Calculated properties

monoclinic Al2B3P5 (space group Cm)
functional: HSE06@PBE
theoretical bandgap: 1.28 eV

TiNbO4 (space group Cmmm), (100) surface, 9.9 Å film
functional: vdW-DF-cx
theoretical bandgap: 0.00 eV

(10-10) NiAs-type PtSb surface, 3.7 Å thick film
functional: PBE
surface energy σ: 0.58 J m⁻²

tetragonal V2RuFe (space group P4/mmm)
functional: SevenNet-l3i5 (machine-learned potential)
mean atomic volume: 12.8 Å^3/atom

orthorhombic W2CoPtP2 (space group Pmn2_1)
functional: MACE-MPA-0 (machine-learned potential)
mean atomic volume: 13.4 Å^3/atom

rhombohedral Al2PAs (space group R3m)
functional: HSE06@PBE
theoretical bandgap: 2.04 eV

rhombohedral GaScAl2O6 (space group R3)
functional: PBEsol
formation energy referenced to the R3 phases of GaAl3O6 and GaSc3O6: 22.20 meV per atom

(0001) hexagonal Cu3Sn surface (space group P6_3/mmc), 6.4 Å thick film
functional: WC
DOS within ~0.2 eV of E_F: 0.401 states/eV per atom

L12 Pt3Ni (space group Pm-3m), neutral nickel vacancy (V_Ni), in the platinum-rich limit, using a cell of 32 atoms
functional: r2SCAN
remark: doubtful: it includes the strain energy of another functional's geometry
formation energy: 0.57 eV

Ga2SeS (space group P-3m1), sheet, 1 layer
functional: r2SCAN+D3(BJ)
remark: doubtful
ionization energy: 6.48 eV

beta-diniobium nitride, tantalum substitutional on niobium (Ta_Nb), 1 in every 18 substituted
functional: PBEsol
unit-cell edge length a: 5.266 Å
lattice constant c: 4.944 Å
mean dopant–neighbour distance over the 3 closest atoms: 2.138 Å
change in cell volume per atom: -0.049 %

monoclinic Si3GeC2 (space group Pm)
functional: r2SCAN
remark: doubtful: it includes the strain energy of another functional's geometry
ΔH_f: 0.30 eV/atom

SnSSe (space group P2/m), Te substituting for Se, 1 in 8
functional: PBE+D3(BJ)
substitutional energy: 0.55 eV

gold, (111)-cut slab, with a thickness of about 9 Å
functional: r2SCAN
remark: doubtful
DOS within ~0.2 eV of E_F: 0.373 states/eV per atom

hexagonal LaPtIn (space group P-62m)
functional: PBE
mean atomic volume: 24.3 Å^3/atom

NiAgIn4 (space group I422), (100) surface, 6.8 Å film
functional: SevenNet-0 (machine-learned potential)
surface energy σ: 0.38 J m⁻²

tetragonal hafnium oxide, tantalum substitutional on hafnium (Ta_Hf), (001)-oriented, in-plane biaxial strain of +0.5%, 1 of 8 sites doped
functional: PBEsol
theoretical widest DOS gap near the Fermi level E_F: 3.819 eV
theoretical electronic gap between occupied and empty levels: 0.000 eV
observed: HfO2 (phase not stated): band gap 5.6 eV (approximate, gate dielectric)

Ge3Si3N8 (space group P-6), neutral Ge vacancy, 42-atom cell, from the pure elements
functional: r2SCAN+D3(BJ)-ATM
remark: doubtful: it includes the strain energy of another functional's geometry
formation energy: 9.22 eV

AuCuSn2 (space group P-6m2), (11-20) surface, 10.8 Å film
functional: r2SCAN
DOS within ~0.2 eV of E_F: 0.371 states/eV per atom

orthorhombic ZnGeCS (space group I2_12_12_1)
functional: PBEsol
unit-cell edge length a: 4.871 Å
lattice parameter b: 4.983 Å
lattice constant c: 10.15 Å

rhombohedral LiMgZnMn3O8 (space group R3m)
functional: PBE
remark: doubtful: it includes the strain energy of another functional's geometry
ΔH_f: -1.97 eV/atom

Ag3Sn, (100)-cut slab, about 7 Å thick, with palladium in place of the outermost silver
functional: r2SCAN+SOC
remark: doubtful
DOS within ~0.2 eV of E_F: 0.373 states/eV per atom

monoclinic BiSbTe3 (space group P2/m), atomically thin sheet, 2-layer slab
functional: PBE+D3(BJ)
conduction band minimum below the vacuum level: 4.32 eV

(010) orthorhombic nickel monosilicide surface (space group Pmmn), 6.6 Å thick film
functional: LDA
DOS within ~0.2 eV of E_F: 0.352 states/eV per atom